r2SCAN meta-GGA gives the (10-10) face of SiGe (P6_3mc) (13.6 Å layer with hydrogen surface passivation) a film thickness t between the outermost non-hydrogen atom centers of 12.49 Å and a smallest separation between two non-hydrogen atoms of 2.352 Å.
DFT-LDA predicts that the (110) surface of Ge (Ia-3) (9.7 Å film, hydrogen-capped) has a film thickness t between the outermost non-hydrogen atom centers of 9.326 Å and a smallest separation between two non-hydrogen atoms of 2.394 Å.